monoclinic ScMg (#12); DFT (LDA) (remark: doubtful: it includes the strain energy of another functional's geometry); enthalpy of mixing ΔH_mix with respect to pure P63/mmc scandium and P63/mmc magnesium 12.65 meV/atom